Calculated properties

B5N4P in I-4, (100) surface, 9.0 Å film / DFT (r2SCAN) / surface energy 3.04 J m-2
CrRu2 in Pnma, (010) surface plane, 4.0 Å thick layer / DFT (r2SCAN) (remark: doubtful) / surface energy 2.27 J m-2
RbErO2 in R-3m, (11-20) surface plane, 5.2 Å thick layer / MACE-MPA-0+D3(BJ) (machine-learned potential) / surface energy 1.24 J m-2
Cs2Rb2HgBi2 in R-3m, (11-20) surface plane, 12.7 Å thick layer / SevenNet-0 (machine-learned potential) / surface energy 0.13 J m-2
Ga4AlAsSb4 in Cm, (010) surface plane, 6.4 Å thick layer / DFT (LDA) (remark: doubtful: it includes the strain energy of another functional's geometry) / surface energy 0.72 J m-2
AgZn2AlSe4 in I-42m, (100) surface plane, 5.8 Å thick layer / vdW-DF-cx (remark: doubtful: it includes the strain energy of another functional's geometry) / surface energy 0.78 J m-2
CoPdNi3 in Cm, (010) surface, 7.6 Å film / EAM (force field) / surface energy 1.94 J m-2
PtPd2Ge4 in R-3m, (11-20) surface plane, 7.9 Å thick layer / DFT (PBEsol) / surface energy 1.10 J m-2
Y2IrIn in P4/mmm, (110) surface plane, 4.9 Å thick layer / HISS (remark: doubtful: it includes the strain energy of another functional's geometry) / surface energy 1.02 J m-2
Sc8Te in P-62m, (10-10) surface plane, 21.7 Å thick layer / PET-OMat-S (machine-learned potential) / surface energy 1.19 J m-2
CeAgAs2 in P4/nmm, (100) surface plane, 4.0 Å thick layer / MACE-MPA-0 (machine-learned potential) / surface energy 0.85 J m-2
Hf2Nb2CN2 in Imm2, (100) surface plane, 11.0 Å thick layer / DFT (r2SCAN) / surface energy 1.74 J m-2
MgZr2Pt in P4mm, (110) surface plane, 11.7 Å thick layer / DFT (PBEsol) / surface energy 1.58 J m-2
CsRbOsO4 in I-4, (100) surface plane, 16.6 Å thick layer / hybrid DFT (HSE06) / surface energy 0.15 J m-2
ZrTiCoPd in P4mm, (110) surface, 4.2 Å film / DFT (LDA) (remark: doubtful: it includes the strain energy of another functional's geometry) / surface energy 2.05 J m-2
Au4GaSnSb2 in I4/mmm, (100) surface plane, 11.2 Å thick layer / DFT (PBEsol) / surface energy 0.49 J m-2
WPt3 in Pmmn, (100) surface plane, 9.1 Å thick layer / optB88-vdW (remark: doubtful: it includes the strain energy of another functional's geometry) / surface energy 2.16 J m-2
ScZrGe4 in Amm2, (010) surface plane, 7.6 Å thick layer / DFT (r2SCAN) / surface energy 1.63 J m-2
yttrium fluoroselenide in P63/mmc, (11-20) surface plane, 7.9 Å thick layer / DFT (PBEsol) / surface energy 0.72 J m-2
MgTaRh2 in P4/mmm, (110) surface plane, 4.3 Å thick layer / hybrid DFT (HSE06) (remark: doubtful: it includes the strain energy of another functional's geometry) / surface energy 1.86 J m-2
ScRuNiZn in F-43m, (110) surface, 4.3 Å film / SevenNet-0 (machine-learned potential) / surface energy 1.27 J m-2
HgZn2Se2Te in P3m1, (11-20) surface plane, 4.2 Å thick layer / DFT (PBEsol) / surface energy 0.22 J m-2
Pb4GeTe5 in I4, (110) surface plane, 7.1 Å thick layer / rev-vdW-DF2 (remark: doubtful: it includes the strain energy of another functional's geometry) / surface energy 0.39 J m-2
Ba2AuCuAs2 in P-6m2, (11-20) surface plane, 6.6 Å thick layer / DFT (PBEsol) / surface energy 0.77 J m-2
CoNi in P-6m2, (11-20) surface, 3.7 Å film / PBEsol+SOC / surface energy 2.87 J m-2
Sc3Ru3BP2 in P-62m, (10-10) surface, 16.9 Å film / r2SCAN+SOC (remark: doubtful: it includes the strain energy of another functional's geometry) / surface energy 2.18 J m-2
Zr5NbC6 in C2/m, (010) surface plane, 4.9 Å thick layer / DFT (r2SCAN) / surface energy 3.46 J m-2
Ti4TaRu3Cu2 in R3m, (11-20) surface plane, 8.7 Å thick layer / hybrid DFT (HSE06) (remark: doubtful: it includes the strain energy of another functional's geometry) / surface energy 2.25 J m-2
Sc2CrC2 in C2/m, (001) surface plane, 5.5 Å thick layer / hybrid DFT (HSE06) (remark: doubtful: it includes the strain energy of another functional's geometry) / surface energy 1.94 J m-2
Co3Ni2Ag in P-6m2, (11-20) surface plane, 3.8 Å thick layer / EAM (force field) / surface energy 1.79 J m-2
SrO in P63/mmc, (10-11) surface, 9.0 Å film / rigid-ion Morse (force field) / surface energy 0.86 J m-2
BaZnAl2 in R-3m, (11-20) surface plane, 6.5 Å thick layer / DFT (r2SCAN) / surface energy 0.64 J m-2